Relaxed structures from a DFT study of these cases:
- Co(CO)3(NO) adsorbed on a full inhibitor layer of aniline (bound by aniline → C6H6N* + ½ H2; 4.5 per nm²) on bare TiN(100)
- the reaction Co(CO)3(NO) → O* + C3CoNO3* at a full inhibitor layer of aniline (bound by aniline → C6H6N* + ½ H2; 4.5 per nm²) on bare TiN(100)
- the reaction Co(CO)3(NO) → Co(CO)3* + NO* at a full inhibitor layer of aniline (bound by aniline → C6H6N* + ½ H2; 4.5 per nm²) on bare TiN(100)
- the reaction [C6H6N]* + Co(CO)3(NO) → [C6H6N]Co(CO)2(NO)* + CO at a full inhibitor layer of aniline (bound by aniline → C6H6N* + ½ H2; 4.5 per nm²) on bare TiN(100)
- Co(CO)3(NO) adsorbed on a full inhibitor layer of aniline (bound by aniline → C6H6N* + ½ H2; 4.5 per nm²), less one molecule per cell, on bare TiN(100)
- the reaction Co(CO)3(NO) → O* + C3CoNO3* at a full inhibitor layer of aniline (bound by aniline → C6H6N* + ½ H2; 4.5 per nm²), less one molecule per cell, on bare TiN(100)

They can include metastable forms and reference structures, such as a clean host or a free molecule. Learned potentials proposed many of the starting structures, and made any amorphous part.

A slab (C42H42N87Ti80), relaxed in r2SCAN+rVV10 with the first 80 atoms held:
251
Lattice="13.3585 0 0 0 13.3585 0 0 0 27.5" pbc="T T F"
N 0 0 6
N 6.679 0 6
Ti 4.676 0.668 6
Ti 11.355 0.668 6
N 2.672 1.336 6
N 9.351 1.336 6
Ti 0.668 2.004 6
Ti 7.347 2.004 6
N 5.343 2.672 6
N 12.023 2.672 6
Ti 3.34 3.34 6
Ti 10.019 3.34 6
N 1.336 4.008 6
N 8.015 4.008 6
Ti 6.011 4.676 6
Ti 12.691 4.676 6
N 4.008 5.343 6
N 10.687 5.343 6
Ti 2.004 6.011 6
Ti 8.683 6.011 6
N 0 6.679 6
N 6.679 6.679 6
Ti 4.676 7.347 6
Ti 11.355 7.347 6
N 2.672 8.015 6
N 9.351 8.015 6
Ti 0.668 8.683 6
Ti 7.347 8.683 6
N 5.343 9.351 6
N 12.023 9.351 6
Ti 3.34 10.019 6
Ti 10.019 10.019 6
N 1.336 10.687 6
N 8.015 10.687 6
Ti 6.011 11.355 6
Ti 12.691 11.355 6
N 4.008 12.023 6
N 10.687 12.023 6
Ti 2.004 12.691 6
Ti 8.683 12.691 6
Ti 0 0 8.112
Ti 6.679 0 8.112
N 4.676 0.668 8.112
N 11.355 0.668 8.112
Ti 2.672 1.336 8.112
Ti 9.351 1.336 8.112
N 0.668 2.004 8.112
N 7.347 2.004 8.112
Ti 5.343 2.672 8.112
Ti 12.023 2.672 8.112
N 3.34 3.34 8.112
N 10.019 3.34 8.112
Ti 1.336 4.008 8.112
Ti 8.015 4.008 8.112
N 6.011 4.676 8.112
N 12.691 4.676 8.112
Ti 4.008 5.343 8.112
Ti 10.687 5.343 8.112
N 2.004 6.011 8.112
N 8.683 6.011 8.112
Ti 0 6.679 8.112
Ti 6.679 6.679 8.112
N 4.676 7.347 8.112
N 11.355 7.347 8.112
Ti 2.672 8.015 8.112
Ti 9.351 8.015 8.112
N 0.668 8.683 8.112
N 7.347 8.683 8.112
Ti 5.343 9.351 8.112
Ti 12.023 9.351 8.112
N 3.34 10.019 8.112
N 10.019 10.019 8.112
Ti 1.336 10.687 8.112
Ti 8.015 10.687 8.112
N 6.011 11.355 8.112
N 12.691 11.355 8.112
Ti 4.008 12.023 8.112
Ti 10.687 12.023 8.112
N 2.004 12.691 8.112
N 8.683 12.691 8.112
N 13.354 0.007 10.241
Ti 4.685 0.656 10.228
Ti 11.341 0.666 10.234
N 2.677 1.331 10.245
N 9.351 1.331 10.241
Ti 0.688 2.027 10.212
Ti 7.361 1.988 10.236
N 5.343 2.678 10.242
N 12.019 2.679 10.238
Ti 3.316 3.346 10.227
Ti 9.987 3.356 10.224
Ti 6.056 4.692 10.23
Ti 12.725 4.69 10.22
N 4.01 5.345 10.246
N 10.688 5.344 10.245
Ti 1.968 6.011 10.228
Ti 8.648 6.007 10.224
Ti 4.702 7.337 10.228
Ti 11.384 7.333 10.223
N 2.681 8.009 10.248
N 9.359 8.01 10.24
Ti 0.677 8.676 10.224
Ti 7.348 8.678 10.235
N 5.339 9.359 10.243
N 12.016 9.352 10.236
Ti 3.308 10.031 10.235
Ti 9.982 10.038 10.221
Ti 12.728 11.339 10.216
Ti 6.054 11.365 10.235
N 4.014 12.02 10.249
N 10.687 12.023 10.244
Ti 1.994 12.684 10.224
Ti 8.644 12.687 10.222
N 6.672 0.004 10.261
N 1.339 4.013 10.255
N 8.016 4.001 10.259
N 0.001 6.684 10.256
N 6.681 6.686 10.262
N 1.338 10.683 10.253
N 8.015 10.682 10.255
Ti 5.351 2.66 12.22
Ti 12.041 2.662 12.218
Ti 4.011 5.352 12.236
Ti 9.349 8.024 12.221
Ti 5.36 9.344 12.226
Ti 12.037 9.356 12.222
Ti 3.987 12.029 12.249
Ti 10.69 12.03 12.229
Ti 13.353 13.35 12.231
N 4.643 0.671 12.328
Ti 9.349 1.33 12.271
Ti 2.645 1.352 12.281
N 0.655 1.996 12.288
N 7.341 1.986 12.312
N 3.363 3.345 12.339
N 10.04 3.346 12.311
N 6.016 4.677 12.341
N 12.675 4.677 12.322
Ti 10.696 5.339 12.251
N 8.704 6.016 12.335
N 4.662 7.352 12.346
N 11.342 7.365 12.329
Ti 2.663 8.022 12.254
N 0.669 8.673 12.301
N 7.358 8.682 12.34
N 10.036 10.02 12.339
N 6.009 11.354 12.341
N 12.676 11.365 12.349
N 2 12.693 12.334
N 8.691 12.699 12.326
N 11.363 0.67 12.384
N 2.018 6.019 12.353
N 3.351 10.026 12.352
Ti 1.368 4.026 12.485
Ti 8.039 4 12.495
Ti 6.667 6.667 12.524
Ti 13.327 6.687 12.516
Ti 1.34 10.684 12.497
Ti 6.65 13.343 12.521
Ti 8.056 10.684 12.555
H 10.066 2.068 14.167
H 10.62 6.255 14.343
H 4.863 4.804 14.43
H 3.211 8.87 14.386
N 6.469 0.115 14.5
H 3.098 1.899 14.527
N 1.258 3.823 14.463
N 8.025 3.788 14.476
N 13.276 6.671 14.499
N 6.685 6.781 14.52
N 1.133 10.548 14.471
N 8.093 10.78 14.51
H 10.022 8.908 14.65
H 6.942 0.961 14.809
H 0.598 4.496 14.842
H 5.358 11.045 14.754
H 0.421 11.18 14.825
H 7.566 11.62 14.762
C 2.123 1.614 14.934
H 7.393 4.439 14.934
H 0.808 6.949 14.909
H 7.341 7.485 14.854
C 9.392 1.84 14.989
C 1.137 2.615 15.092
C 11.103 5.831 15.222
C 8.417 2.806 15.339
C 2.563 8.746 15.251
H 2.723 12.959 15.35
C 5.084 5.178 15.425
C 1.489 9.645 15.43
H 10.457 0.064 15.522
C 1.952 0.347 15.481
C 12.466 6.109 15.453
C 5.054 11.757 15.515
C 5.574 13.068 15.472
C 6.056 6.19 15.586
C 9.571 9.174 15.604
C 8.568 10.164 15.642
C 9.705 0.781 15.834
C 13.354 2.293 15.855
H 12.586 3.047 16
H 9.25 5.147 16.013
H 3.803 7.23 16.11
C 0.812 0.043 16.216
C 10.304 5.274 16.21
H 3.679 3.849 16.335
C 2.953 7.879 16.267
C 13.206 1.033 16.411
C 5.192 0.587 16.509
H 5.533 1.615 16.47
C 4.438 4.604 16.512
C 7.868 2.704 16.637
H 3.958 10.301 16.636
C 4.294 11.328 16.6
C 12.977 5.771 16.726
H 10.863 7.883 16.718
C 0.8 9.581 16.662
H 0.714 12.43 16.683
C 10.064 8.61 16.775
H 13.296 10.224 16.811
H 0.664 5.971 16.93
C 6.366 6.569 16.912
C 8.069 10.532 16.912
H 12.323 0.822 17.005
H 7.155 3.458 16.96
H 7.292 11.287 16.965
C 9.093 0.658 17.072
H 7.115 7.341 17.073
C 10.831 4.929 17.447
C 8.201 1.654 17.474
C 2.29 7.87 17.487
C 4.421 0.154 17.572
C 3.982 12.192 17.64
C 12.177 5.19 17.694
C 1.203 8.725 17.669
H 9.32 13.18 17.721
C 4.752 5.002 17.807
C 5.724 5.986 17.991
C 9.556 8.982 18.014
C 8.549 9.944 18.068
H 10.2 4.48 18.204
H 2.612 7.201 18.275
H 4.151 0.859 18.351
H 7.737 1.596 18.452
H 3.391 11.846 18.478
H 0.652 8.712 18.602
H 4.247 4.558 18.656
H 12.614 4.933 18.653
H 9.943 8.53 18.919
H 5.982 6.311 18.993
H 8.134 10.243 19.025
